Q: What does r²SCAN give for a Zn atom (bonded to 4 O; 3.27 Å from the defect) at interstitial H (charge +1; as a hydroxyl; nearest metals Zn at 2.4 Å, Ga at 2.5 Å, Zn at 2.7 Å, Zn at 3.3 Å and Zn at 3.3 Å) in low-density a-InGaZnO$_4$ (ρ = 4.75 g/cm³) (remark: such values missed their lab check; a learned potential made the glass; includes a lasting rearrangement of the glass)?
A: The ⁶⁷Zn NMR quadrupolar coupling parameter C_Q is 16.4 MHz and the quadrupole asymmetry parameter η is 0.86.